| crystal | symmetry | functional | result |
|---|---|---|---|
| Y4Bi2SbSe | P2/m | r²SCAN+rVV10 | mean atoms-in-molecules (AIM) charge on Y 1.71 e; mean atoms-in-molecules (AIM) charge on Bi -1.73 e; mean atoms-in-molecules (AIM) charge on Sb -1.85 e; mean atoms-in-molecules (AIM) charge on Se -1.56 e |
| TbYV2O8 | I-4m2 | DFT-r2SCAN | mean atoms-in-molecules (AIM) charge on Tb 2.28 e; mean atoms-in-molecules (AIM) charge on Y 2.32 e; mean atoms-in-molecules (AIM) charge on V 2.27 e; mean atoms-in-molecules (AIM) charge on O -1.14 e |
| Ho5Ga3 | P4/ncc | DFT-r2SCAN | mean atoms-in-molecules (AIM) charge on Ho 1.21 e; mean atoms-in-molecules (AIM) charge on Ga -2.02 e |
| V2Ni13 | P-1 | DFT-r2SCAN | mean atoms-in-molecules (AIM) charge on V 1.15 e; mean atoms-in-molecules (AIM) charge on Ni -0.18 e |
| CsKSiO3 | P-1 | DFT-r2SCAN | mean atoms-in-molecules (AIM) charge on Cs 0.86 e; mean atoms-in-molecules (AIM) charge on K 0.86 e; mean atoms-in-molecules (AIM) charge on Si 3.26 e; mean atoms-in-molecules (AIM) charge on O -1.66 e |
| zirconium tribromide (ZrBr3) | P63/mcm | r²SCAN+rVV10 | mean atoms-in-molecules (AIM) charge on Zr 1.85 e; mean atoms-in-molecules (AIM) charge on Br -0.62 e |
| Cs6SBr4 | R-3c | r²SCAN+rVV10 | mean atoms-in-molecules (AIM) charge on Cs 0.80 e; mean atoms-in-molecules (AIM) charge on S -1.43 e; mean atoms-in-molecules (AIM) charge on Br -0.84 e |
| LiThNS | P4/nmm | DFT-r2SCAN | mean atoms-in-molecules (AIM) charge on Li 0.87 e; mean atoms-in-molecules (AIM) charge on Th 2.43 e; mean atoms-in-molecules (AIM) charge on N -1.71 e; mean atoms-in-molecules (AIM) charge on S -1.59 e |
| NaLi4AuO4 | C2/m | DFT-r2SCAN | mean atoms-in-molecules (AIM) charge on Na 0.85 e; mean atoms-in-molecules (AIM) charge on Li 0.88 e; mean atoms-in-molecules (AIM) charge on Au 0.96 e; mean atoms-in-molecules (AIM) charge on O -1.34 e |
| C4H16Cl4N2O2Pd | P21/c | r²SCAN+rVV10 | mean atoms-in-molecules (AIM) charge on N -1.12 e; mean atoms-in-molecules (AIM) charge on H 0.32 e; mean atoms-in-molecules (AIM) charge on Pd 0.65 e; mean atoms-in-molecules (AIM) charge on C 0.28 e; mean atoms-in-molecules (AIM) charge on O -1.22 e; mean atoms-in-molecules (AIM) charge on Cl -0.56 e |
| Hf4NbPd3 | P4/mmm | DFT-r2SCAN | mean atoms-in-molecules (AIM) charge on Hf 1.30 e; mean atoms-in-molecules (AIM) charge on Nb -0.56 e; mean atoms-in-molecules (AIM) charge on Pd -1.54 e |
| Sr2InGa | P4/mmm | DFT-r2SCAN | mean atoms-in-molecules (AIM) charge on Sr 1.28 e; mean atoms-in-molecules (AIM) charge on In -1.30 e; mean atoms-in-molecules (AIM) charge on Ga -1.26 e |
| C14H17FO4 | P-1 | r²SCAN+rVV10 | mean atoms-in-molecules (AIM) charge on C 0.26 e; mean atoms-in-molecules (AIM) charge on H 0.11 e; mean atoms-in-molecules (AIM) charge on O -1.21 e; mean atoms-in-molecules (AIM) charge on F -0.70 e |
| Fe8Si2B3 | Pmmn | DFT-r2SCAN | mean atoms-in-molecules (AIM) charge on Fe 0.29 e; mean atoms-in-molecules (AIM) charge on Si -0.25 e; mean atoms-in-molecules (AIM) charge on B -0.62 e |
| AlTa3S6 | P63/mcm | DFT-r2SCAN | mean atoms-in-molecules (AIM) charge on Al 2.37 e; mean atoms-in-molecules (AIM) charge on Ta 1.59 e; mean atoms-in-molecules (AIM) charge on S -1.19 e |
| ScFe3Co8Ga4 | R-3m | DFT-r2SCAN | mean atoms-in-molecules (AIM) charge on Sc 1.43 e; mean atoms-in-molecules (AIM) charge on Fe 0.35 e; mean atoms-in-molecules (AIM) charge on Co -0.38 e; mean atoms-in-molecules (AIM) charge on Ga 0.14 e |
| La12Ni6Sb | Im-3 | DFT-r2SCAN | mean atoms-in-molecules (AIM) charge on La 0.89 e; mean atoms-in-molecules (AIM) charge on Ni -1.40 e; mean atoms-in-molecules (AIM) charge on Sb -1.85 e |
| WNi4P16 | C2/c | DFT-r2SCAN | mean atoms-in-molecules (AIM) charge on W 1.12 e; mean atoms-in-molecules (AIM) charge on Ni 0.22 e; mean atoms-in-molecules (AIM) charge on P -0.13 e |
| WMoSeS3 | P3m1 | r²SCAN+rVV10 | mean atoms-in-molecules (AIM) charge on W 1.47 e; mean atoms-in-molecules (AIM) charge on Mo 1.17 e; mean atoms-in-molecules (AIM) charge on Se -0.50 e; mean atoms-in-molecules (AIM) charge on S -0.71 e |
| Y2Zr2O7 | C2/m | DFT-r2SCAN | mean atoms-in-molecules (AIM) charge on Y 2.26 e; mean atoms-in-molecules (AIM) charge on Zr 2.59 e; mean atoms-in-molecules (AIM) charge on O -1.39 e |
| Rb2CuAmCl6 | C2/m | r²SCAN+rVV10 | mean atoms-in-molecules (AIM) charge on Rb 0.88 e; mean atoms-in-molecules (AIM) charge on Cu 0.83 e; mean atoms-in-molecules (AIM) charge on Am 1.86 e; mean atoms-in-molecules (AIM) charge on Cl -0.74 e |
| Sc2MoGa5 | I4mm | DFT-r2SCAN | mean atoms-in-molecules (AIM) charge on Sc 1.43 e; mean atoms-in-molecules (AIM) charge on Mo -0.05 e; mean atoms-in-molecules (AIM) charge on Ga -0.56 e |
| Na2(NH3)3BC3N3 | Cmc21 | r²SCAN+rVV10 | mean atoms-in-molecules (AIM) charge on Na 0.88 e; mean atoms-in-molecules (AIM) charge on B 1.71 e; mean atoms-in-molecules (AIM) charge on C 0.34 e; mean atoms-in-molecules (AIM) charge on N -1.33 e; mean atoms-in-molecules (AIM) charge on H 0.39 e |
| TaNb2WSe8 | Imm2 | r²SCAN+rVV10 | mean atoms-in-molecules (AIM) charge on Ta 1.66 e; mean atoms-in-molecules (AIM) charge on Nb 1.51 e; mean atoms-in-molecules (AIM) charge on W 1.17 e; mean atoms-in-molecules (AIM) charge on Se -0.73 e |
| Ra2LaPtO6 | Fm-3m | DFT-r2SCAN | mean atoms-in-molecules (AIM) charge on Ra 1.62 e; mean atoms-in-molecules (AIM) charge on La 2.06 e; mean atoms-in-molecules (AIM) charge on Pt 1.81 e; mean atoms-in-molecules (AIM) charge on O -1.18 e |
| Sc4P3S | Pm-3m | DFT-r2SCAN | mean atoms-in-molecules (AIM) charge on Sc 1.70 e; mean atoms-in-molecules (AIM) charge on P -1.78 e; mean atoms-in-molecules (AIM) charge on S -1.48 e |
| KLaI4 | P2/m | r²SCAN+rVV10 | mean atoms-in-molecules (AIM) charge on K 0.82 e; mean atoms-in-molecules (AIM) charge on La 1.90 e; mean atoms-in-molecules (AIM) charge on I -0.68 e |
| PtS | P42/m | DFT-r2SCAN | mean atoms-in-molecules (AIM) charge on Pt 0.30 e; mean atoms-in-molecules (AIM) charge on S -0.30 e |
| Ca2CuAu4Ge3 | P-4m2 | DFT-r2SCAN | mean atoms-in-molecules (AIM) charge on Ca 1.47 e; mean atoms-in-molecules (AIM) charge on Cu 0.13 e; mean atoms-in-molecules (AIM) charge on Au -0.87 e; mean atoms-in-molecules (AIM) charge on Ge 0.13 e |
| C15H8N2OS | P21 | r²SCAN+rVV10 | mean atoms-in-molecules (AIM) charge on C 0.18 e; mean atoms-in-molecules (AIM) charge on H 0.09 e; mean atoms-in-molecules (AIM) charge on O -1.16 e; mean atoms-in-molecules (AIM) charge on N -1.26 e; mean atoms-in-molecules (AIM) charge on S 0.28 e |
| MnNiAl2 | P4/mmm | DFT-r2SCAN | mean atoms-in-molecules (AIM) charge on Mn -0.91 e; mean atoms-in-molecules (AIM) charge on Ni -1.70 e; mean atoms-in-molecules (AIM) charge on Al 1.31 e |
| SrCuAu11 | C2/m | DFT-r2SCAN | mean atoms-in-molecules (AIM) charge on Sr 1.51 e; mean atoms-in-molecules (AIM) charge on Cu 0.38 e; mean atoms-in-molecules (AIM) charge on Au -0.17 e |